Computed values

crystal & case & method & remark & E$_{b}$ (positive = bound) vs. H_i at 6.8 Å depth in 4H-SiC, E$_{F}$ = (E$_{V}$ + E$_{C}$)/2 of 4H-SiC [eV] & H trapping energy relative to the H interstitial 6.8 Å into 4H-SiC (positive = bound), E$_{F}$ = E$_{C}$ of 4H-SiC [eV] \\
\hline
C on Si's site with added H near the interface of SiO2 on 4H-SiC(11-20) & 2.3 Å into the 4H-SiC from interface 1 & hybrid DFT (HSE06) & one site in one model; not checked against measurements & 1.78 & 1.15 \\